optB86b-vdW gives Zr3CoNi2Ga3 (space group P-62m) an electronic density of states near the Fermi level (within about 0.2 eV) of 0.687 states/eV per atom.
r2SCAN+SOC gives Mo$_3$AsP$_2$ (space group P$\bar{6}$m2) an electronic density of states near the Fermi level (within about 0.2 eV) of 0.409 states/eV per atom.
optB86b-vdW gives MgZr2C (space group R3m) an electronic density of states near the Fermi level (within about 0.2 eV) of 0.706 states/eV per atom and a mean Fermi velocity ⟨v$_F$⟩ of 2.905 10⁵ m/s.
HSE06 predicts that Ba2Hg (space group I4/mmm) has an electronic density of states near the Fermi level (within about 0.2 eV) of 0.920 states/eV per atom and a mean Fermi velocity ⟨v$_F$⟩ of 4.589 10⁵ m/s.
rSCAN gives MgAuPd2 (space group P4/mmm) an electronic density of states near the Fermi level (within about 0.2 eV) of 0.460 states/eV per atom and a mean Fermi velocity ⟨v$_F$⟩ of 5.803 10⁵ m/s.
r²SCAN predicts that TaNiGa (space group I4mm) has an electronic density of states near the Fermi level (within about 0.2 eV) of 0.483 states/eV per atom, a mean Fermi velocity ⟨v$_F$⟩ of 5.009 10⁵ m/s, a direction-averaged Drude plasma frequency of 5.047 eV, a bare in-plane plasma frequency ω$_p$,ab of 4.973 eV, a ħω_p,c of 5.192 eV and an orientation-averaged ρλ product of 10.76 10⁻¹⁶ Ω m².
LDA predicts that IrCo2Si3 (space group P4/mmm) has an electronic density of states near the Fermi level (within about 0.2 eV) of 0.658 states/eV per atom.
r2SCAN+SOC predicts that PdSnBi$_2$ (space group Cmmm) (at the lattice parameters of PdSnSb$_2$) has an electronic density of states near the Fermi level (within about 0.2 eV) of 0.513 states/eV per atom.
r²SCAN predicts that W$_2$GaC (space group R3m) has an electronic density of states near the Fermi level (within about 0.2 eV) of 0.586 states/eV per atom and a mean Fermi velocity ⟨v$_F$⟩ of 4.538 10⁵ m/s.
HSE06 predicts that CdSnSTe (space group Pmm2) has an electronic density of states near the Fermi level (within about 0.2 eV) of 0.026 states/eV per atom.
LDA gives InGa$_2$NAs$_2$ (space group Imm2) an electronic density of states near the Fermi level (within about 0.2 eV) of 0.086 states/eV per atom.
rSCAN gives BaRhNiGa2 (space group I-4m2) an electronic density of states near the Fermi level (within about 0.2 eV) of 0.370 states/eV per atom.